HSE06 run on MgScNi4 [F-43m] finished: volume = 13 Å3/atom
mTASK run on RbAgH2I4 [I222] (remark: doubtful) finished: directional harmonic mean hole mass ⟨1/mh*⟩⁻¹ = 1.292 m₀